| formula | space group | theory | highest long-lived on-site d-electron moment in the paramagnetic (PM) phase [Bohr magnetons] | largest equal-time local magnetic moment of any d shell [Bohr magnetons] | quasiparticle mass enhancement |
|---|---|---|---|---|---|
| NiCo10Fe | Pmm2, #25 | PBEsol+DMFT | 1.444 | 2.240 | 2.093 |